DFT results

AgCu2Pt in I-4m2, no. 119 by DFT-PBEsol => elastic constant C33 225.1 GPa, elastic constant C44 62.65 GPa, Drude plasma energy (mean over directions) 6.567 eV, Drude plasma energy (in the basal plane) 6.551 eV, Drude plasma energy (along c) 6.599 eV, resistivity times mean free path, ρλ (mean over directions) 9.427 10⁻¹⁶ Ω m²
Sb4AlNAs4 in I-4, no. 82 by DFT-PBEsol => elastic constant C33 90.95 GPa, elastic constant C44 10.60 GPa, Poisson's ratio (Hill average) 0.371, longitudinal speed of sound in a polycrystal 3.299 km/s, transverse speed of sound in a polycrystal 1.496 km/s, elastic Debye temperature 175.0 K
BaAu2Ga2 in I4/mmm, no. 139 by DFT-PBEsol => elastic constant C33 87.55 GPa, elastic constant C44 30.93 GPa, Poisson's ratio (Hill average) 0.375, longitudinal speed of sound in a polycrystal 3.126 km/s, transverse speed of sound in a polycrystal 1.397 km/s, elastic Debye temperature 166.3 K
La2ZrN3 in P-3m1 by DFT-HSE06 => elastic constant C33 334.1 GPa, elastic constant C44 109.2 GPa, Poisson's ratio (Hill average) 0.257, longitudinal speed of sound in a polycrystal 6.458 km/s, transverse speed of sound in a polycrystal 3.691 km/s, elastic Debye temperature 488.2 K
Nb4ZnSiC2 in P-6m2, no. 187 by DFT-PBEsol => elastic constant C33 257.9 GPa, elastic constant C44 130.7 GPa, Poisson's ratio (Hill average) 0.285, longitudinal speed of sound in a polycrystal 6.606 km/s, transverse speed of sound in a polycrystal 3.619 km/s, elastic Debye temperature 498.9 K
Ti2AgAl3 in P3m1, no. 156 by DFT-HSE06 => elastic constant C33 236.6 GPa, elastic constant C44 43.59 GPa, Poisson's ratio (Hill average) 0.311, longitudinal speed of sound in a polycrystal 5.906 km/s, transverse speed of sound in a polycrystal 3.095 km/s, elastic Debye temperature 402.2 K
Ag2InSnSb2 in R3m by DFT-r2SCAN => elastic constant C33 71.67 GPa, elastic constant C44 7.67 GPa, Poisson's ratio (Hill average) 0.442, longitudinal speed of sound in a polycrystal 3.130 km/s, transverse speed of sound in a polycrystal 1.013 km/s, elastic Debye temperature 116.3 K
Mo2W5 in R-3m, no. 166 by DFT-PBEsol => elastic constant C33 498.2 GPa, elastic constant C44 158.6 GPa, Poisson's ratio (Hill average) 0.293, longitudinal speed of sound in a polycrystal 5.498 km/s, transverse speed of sound in a polycrystal 2.974 km/s, elastic Debye temperature 395.6 K
TiNb5N6 in P-62m by DFT-PBEsol => elastic constant C33 664.0 GPa, elastic constant C44 190.8 GPa, Poisson's ratio (Hill average) 0.250, longitudinal speed of sound in a polycrystal 8.623 km/s, transverse speed of sound in a polycrystal 4.979 km/s, elastic Debye temperature 757.5 K
Ca4Ga2Al in R-3m, no. 166 by DFT-PBEsol => elastic constant C33 68.34 GPa, elastic constant C44 24.47 GPa, Poisson's ratio (Hill average) 0.230, longitudinal speed of sound in a polycrystal 4.622 km/s, transverse speed of sound in a polycrystal 2.738 km/s, elastic Debye temperature 301.5 K
TiPdSi in P63mc by DFT-HSE06 => elastic constant C33 198.6 GPa, elastic constant C44 77.58 GPa, Poisson's ratio (Hill average) 0.305, longitudinal speed of sound in a polycrystal 6.239 km/s, transverse speed of sound in a polycrystal 3.303 km/s, elastic Debye temperature 445.2 K
Mg2LuAs2 in P-3m1, no. 164 by DFT-PBEsol => elastic constant C33 111.7 GPa, elastic constant C44 53.78 GPa, Poisson's ratio (Hill average) 0.283, longitudinal speed of sound in a polycrystal 4.461 km/s, transverse speed of sound in a polycrystal 2.453 km/s, elastic Debye temperature 294.0 K
Y2ZrP3 in I4/mmm, no. 139 by DFT-HSE06 => elastic constant C33 261.7 GPa, elastic constant C44 57.67 GPa, Poisson's ratio (Hill average) 0.216, longitudinal speed of sound in a polycrystal 6.584 km/s, transverse speed of sound in a polycrystal 3.961 km/s, elastic Debye temperature 473.2 K
BaZrV2O8 in P-3m1, no. 164 by DFT-PBEsol => elastic constant C33 100.5 GPa, elastic constant C44 24.17 GPa, Poisson's ratio (Hill average) 0.330, longitudinal speed of sound in a polycrystal 5.222 km/s, transverse speed of sound in a polycrystal 2.632 km/s, elastic Debye temperature 345.3 K
LaSF in P-6m2, no. 187 by DFT-PBEsol => elastic constant C33 152.1 GPa, elastic constant C44 35.82 GPa, Poisson's ratio (Hill average) 0.302, longitudinal speed of sound in a polycrystal 5.315 km/s, transverse speed of sound in a polycrystal 2.833 km/s, elastic Debye temperature 351.9 K
SrCu2Al in P63/mmc by DFT-PBEsol => elastic constant C33 84.65 GPa, elastic constant C44 13.67 GPa, Poisson's ratio (Hill average) 0.296, longitudinal speed of sound in a polycrystal 4.414 km/s, transverse speed of sound in a polycrystal 2.377 km/s, elastic Debye temperature 288.0 K
BaZrAs2O8 in P-3m1, no. 164 by PBEsol0 => elastic constant C33 81.48 GPa, elastic constant C44 39.91 GPa, Poisson's ratio (Hill average) 0.261, longitudinal speed of sound in a polycrystal 5.131 km/s, transverse speed of sound in a polycrystal 2.918 km/s, elastic Debye temperature 383.9 K
In2Pd3Zn in P4/mmm, no. 123 by DFT-PBEsol => elastic constant C33 173.7 GPa, elastic constant C44 65.25 GPa, Drude plasma energy (mean over directions) 6.931 eV, Drude plasma energy (in the basal plane) 7.157 eV, Drude plasma energy (along c) 6.454 eV, resistivity times mean free path, ρλ (mean over directions) 9.757 10⁻¹⁶ Ω m²
In3AsSb2 in P3m1, no. 156 by DFT-PBEsol => elastic constant C33 85.60 GPa, elastic constant C44 19.44 GPa, Poisson's ratio (Hill average) 0.297, Vickers hardness (empirical estimate) 3.279 GPa, longitudinal speed of sound in a polycrystal 3.649 km/s, transverse speed of sound in a polycrystal 1.961 km/s
TiMoS4 in R3m, no. 160 by HSE06+D3(BJ) => elastic constant C33 66.40 GPa, elastic constant C44 20.62 GPa, Poisson's ratio (Hill average) 0.229
BaRhZn2 in R-3m, no. 166 by DFT-PBEsol => elastic constant C33 86.92 GPa, elastic constant C44 9.80 GPa, Drude plasma energy (mean over directions) 4.232 eV, Drude plasma energy (in the basal plane) 4.939 eV, Drude plasma energy (along c) 2.224 eV, resistivity times mean free path, ρλ (mean over directions) 16.49 10⁻¹⁶ Ω m²
SnGe2SiS8 in P-4, no. 81 by DFT-r2SCAN => elastic constant C33 44.49 GPa, elastic constant C44 25.72 GPa, Poisson's ratio (Hill average) 0.228, longitudinal speed of sound in a polycrystal 3.760 km/s, transverse speed of sound in a polycrystal 2.232 km/s, elastic Debye temperature 252.1 K
BaCaCu2Ag2 in P-3m1, no. 164 by DFT-HSE06 => elastic constant C33 35.34 GPa, elastic constant C44 19.07 GPa, Poisson's ratio (Hill average) 0.322, longitudinal speed of sound in a polycrystal 3.186 km/s, transverse speed of sound in a polycrystal 1.634 km/s, elastic Debye temperature 186.3 K
Ti2RhPtSi2 in P-6m2, no. 187 by DFT-HSE06 => elastic constant C33 233.8 GPa, elastic constant C44 38.65 GPa, Poisson's ratio (Hill average) 0.359, longitudinal speed of sound in a polycrystal 5.723 km/s, transverse speed of sound in a polycrystal 2.682 km/s, elastic Debye temperature 371.8 K
SrCuAs in P63/mmc by DFT-PBEsol => elastic constant C33 87.30 GPa, elastic constant C44 39.25 GPa, Poisson's ratio (Hill average) 0.219, longitudinal speed of sound in a polycrystal 4.662 km/s, transverse speed of sound in a polycrystal 2.796 km/s, elastic Debye temperature 329.9 K
Y4AgZn in P4/mmm by DFT-PBEsol => elastic constant C33 81.18 GPa, elastic constant C44 39.33 GPa, Drude plasma energy (mean over directions) 2.704 eV, Drude plasma energy (in the basal plane) 3.172 eV, Drude plasma energy (along c) 1.349 eV, resistivity times mean free path, ρλ (mean over directions) 16.72 10⁻¹⁶ Ω m²
RaAl2Br6 in R3, no. 146 by rVV10 => elastic constant C33 21.22 GPa, elastic constant C44 4.61 GPa, Poisson's ratio (Hill average) 0.366
ZrTiCu in P4/nmm, no. 129 by DFT-HSE06 => elastic constant C33 168.9 GPa, elastic constant C44 66.17 GPa, Poisson's ratio (Hill average) 0.301, longitudinal speed of sound in a polycrystal 5.416 km/s, transverse speed of sound in a polycrystal 2.889 km/s, elastic Debye temperature 371.5 K
Ir3Si in I4/mcm, no. 140 by DFT-r2SCAN => elastic constant C33 550.6 GPa, elastic constant C44 71.84 GPa, Poisson's ratio (Hill average) 0.350, longitudinal speed of sound in a polycrystal 5.086 km/s, transverse speed of sound in a polycrystal 2.440 km/s, elastic Debye temperature 340.6 K
CsTiO6Cl in P312, no. 149 by DFT-PBEsol => elastic constant C33 69.03 GPa, elastic constant C44 13.18 GPa, Poisson's ratio (Hill average) 0.328, longitudinal speed of sound in a polycrystal 4.988 km/s, transverse speed of sound in a polycrystal 2.523 km/s, elastic Debye temperature 339.7 K
Mo7Ag in P4/mmm, no. 123 by DFT-PBEsol => elastic constant C33 402.6 GPa, elastic constant C44 105.2 GPa, Poisson's ratio (Hill average) 0.327, longitudinal speed of sound in a polycrystal 6.085 km/s, transverse speed of sound in a polycrystal 3.087 km/s, elastic Debye temperature 413.0 K
MnCrAl in P4/nmm, no. 129 by DFT-r2SCAN => elastic constant C33 318.6 GPa, elastic constant C44 150.1 GPa, Poisson's ratio (Hill average) 0.234, longitudinal speed of sound in a polycrystal 7.900 km/s, transverse speed of sound in a polycrystal 4.655 km/s, elastic Debye temperature 674.1 K